DFT-r2SCAN gives Au (R3̄m) an Au 5d orbital occupancy per atom of 9.8 and a gold 5d band centre (filled states only, Fermi level at zero) of -4.28 eV. DFT-r2SCAN predicts that Pm₂Pr₃CeN₆ (C2/m) has a Pm 5d orbital occupancy per atom of 1.5, a promethium 5d band centre (filled states only, Fermi level at zero) of -2.67 eV, a N 2p orbital occupancy per atom of 4.0 and a nitrogen 2p band centre (filled states only, Fermi level at zero) of -2.59 eV.